DFT results

optB88-vdW predicts that a S-on-Se substitution (site 2 of 3) in TiMoSe3Te (P3m1) (1 in 12) has an electronic DOS in a window of about ±0.4 eV centered on the Fermi energy of 0.383 states/eV per atom.